DFT results

At the transition-state theory on CCSD(T)//PBE0-D3(BJ) level, the gas-phase reaction WOF4 + H2 → W(O)HF3 + HF (remark: not checked against measurements) shows a lg(k′/s⁻¹) at 200 °C and 100 Pa coreactant partial pressure, pseudo-first-order of -14.0, a lg(k′/s⁻¹) at 300 °C and 100 Pa coreactant partial pressure, pseudo-first-order of -10.8 and a lg(k′/s⁻¹) at 400 °C and 100 Pa coreactant partial pressure, pseudo-first-order of -8.6.